At the HSE06 level, H on Se's site in monoclinic As2Se3 (P21/c) (on the 4e site with 2 As neighbours at a mean 2.41 Å) shows a nearest-neighbor H-As distance (charge state +1) of 1.52 Å, a hydrogen displacement from the lattice site in the +1 charge state of 0.85 Å, a nearest-neighbor H-As distance (charge state 0) of 1.53 Å, a hydrogen displacement from the lattice site in the 0 charge state of 0.91 Å, a nearest-neighbor H-As distance (charge state -1) of 1.53 Å and a hydrogen displacement from the lattice site in the -1 charge state of 1.22 Å.